Computed values

1. trigonal Al5InAs4P2 (P3m1): PBE0 calculated smallest valence-to-conduction band gap at the same k-point 3.191 eV
2. rhombohedral B2Al5P7 (R3m), at 2 GPa: hybrid DFT (HSE06) calculated smallest valence-to-conduction band gap at the same k-point 2.056 eV
3. ZrFeRhIn (F-43m): hybrid DFT (HSE06) (remark: doubtful) calculated smallest valence-to-conduction band gap at the same k-point 0.667 eV
4. orthorhombic ordered Mg0.25Zn0.75Se0.25Te0.75 (Amm2): hybrid DFT (HSE06) calculated smallest valence-to-conduction band gap at the same k-point 1.607 eV
5. CS14 (R-3m), at 4 GPa: TASK calculated smallest valence-to-conduction band gap at the same k-point 2.937 eV
6. SrPbTeO6 (P312), on the lattice of SrSnTeO6: QSGW calculated smallest valence-to-conduction band gap at the same k-point 5.554 eV
7. Aurivillius-phase Ta2Bi2BaO9 (I4/mmm): DFT (LDA) calculated smallest valence-to-conduction band gap at the same k-point 2.382 eV
8. cubic HgSrBaGe (F-43m): BEEF-vdW (remark: doubtful: the gap is so narrow that the bands may be crossed or inverted) calculated smallest valence-to-conduction band gap at the same k-point 0.416 eV
9. orthorhombic Al2GaIn3Sb6 (C222): GW (G0W0 from HSE06) calculated smallest valence-to-conduction band gap at the same k-point 1.058 eV
10. orthorhombic SO2 (Aea2), at 2 GPa: HSE06+D3 calculated smallest valence-to-conduction band gap at the same k-point 4.992 eV, harmonic average of the effective mass of holes over crystal directions 1.609 m0
11. tetragonal GaInCdGeN4 (I-4): DFT (LDA) calculated smallest valence-to-conduction band gap at the same k-point 0.675 eV
12. trigonal AlAsSiS (P3m1), -1% biaxial strain in the (0001) plane: HSE06+D3 calculated smallest valence-to-conduction band gap at the same k-point 2.903 eV, harmonic average of the effective mass of holes over crystal directions 0.560 m0, median of the optical transition energies 5.916 eV, energy difference ΔE with respect to the unstrained lattice 2.274 meV/atom, ⟨σ_∥⟩ (tension positive) -1.604 GPa
13. rhombohedral CB4Cl6O (R3m), +3% shear strain between [11-20] and [0001]: r²SCAN+D3(BJ) calculated smallest valence-to-conduction band gap at the same k-point 4.550 eV
14. monoclinic ZrCdSi2O7 (C2): GW (G0W0 from HSE06) calculated smallest valence-to-conduction band gap at the same k-point 6.558 eV
15. monoclinic CuYSTe (P21/c), +1.5% shear strain between [010] and [100]: hybrid DFT (HSE06) calculated smallest valence-to-conduction band gap at the same k-point 1.179 eV, harmonic average of the effective mass of holes over crystal directions 0.435 m0, energy difference ΔE with respect to the unstrained lattice 0.543 meV/atom, stress in shear 0.533 GPa
16. Li2PtH6 (Fm-3m), +1% uniaxial strain along [110]: GLLB-SC calculated smallest valence-to-conduction band gap at the same k-point 6.135 eV